Computed values

At the MACE-MPA-0 (machine-learned potential) level, CrNi<sub>5</sub>Cu<sub>2</sub> (space group I4/mmm, #139) shows a bulk elastic modulus of 179 GPa.